Computed values

[DFT-r2SCAN] Au2 Cs2 S5 Se1 in No. 5: energy of formation = -0.60 eV/atom
[DFT-PBEsol] C1 Co3 Li1 in No. 221: energy of formation = 0.03 eV/atom